rev-vdW-DF2 run on adsorbed RuH(PF₃)₄ on Ru(0001) (remark: this method missed its lab check; a bond is so stretched that an adsorbate may be little more than its pieces; some starts fell apart, so it may be short-lived) finished: formation energy w.r.t. Ru(s) + HF(g) + PH₃(g) + H₂(g) = -9.74 eV
DFT-r2SCAN run on nitrogen substituting for oxygen in amorphous InGaZnO₄ with a low density of 5.53 g/cm³, O site, original bond lengths 1.85 Å (Ga), 1.87 Å (Zn), 1.97 Å (Zn), Fermi energy at the CBM, relative to ½N₂ and ½O₂ (remark: a learned potential made the glass; not checked against measurements, and a related check on crystals missed; a single hole may be bound too weakly; one site in one model) finished: formation energy at charge 0 = 4.24 eV
RPBE//rev-vdW-DF2 run on adsorbed BN on Mo(321) (remark: the same calculation in rev-vdW-DF2 missed its lab check) finished: formation energy E_f with respect to gaseous BH₃, NH₃ and H₂ = -2.16 eV
rev-vdW-DF2 run on Al(N(CH3)3) adsorbed on Rh(111) precovered with 9.9 AlCl per nm², cell cross-section 1.01 nm^2 (remark: this method missed its lab check on clean surfaces; an adsorbed state may be short-lived) finished: formation energy w.r.t. Al(s) + CH₄(g) + NH₃(g) + H₂(g) = 2.46 eV